First-principles data

Pt₂Cu₃Ag₃ in Fmmm / DFT (r2SCAN) / average distance d_avg from Ag to the 12 nearest atoms: 2.748 angstrom
AgAu₂Cu₅ in Cmmm / DFT (r2SCAN) / average distance d_avg from Ag to the 12 nearest atoms: 2.715 angstrom